DFT results

An O atom (bonded to 2 In, 1 Ga and 1 Zn; 2.66 Å from the defect) at an O vacancy (charge 0; the missing O was bonded to 1 In, 1 Ga and 2 Zn; nearest metals In at 1.9 Å, Zn at 2.0 Å, Zn at 2.2 Å, Ga at 2.3 Å and Zn at 3.6 Å) in underdense amorphous InGaZnO4 of density 5.53 g/cm³ was studied in r2SCAN (remark: not checked against measurements; a learned potential made the glass; with the core hole its sign may differ), where its initial-state O 1s core-level binding energy shift relative to the O average in the defect-free film equals 0.51 eV and its ΔEB(O 1s, initial state) with respect to the same site in the defect-free cell equals 0.35 eV.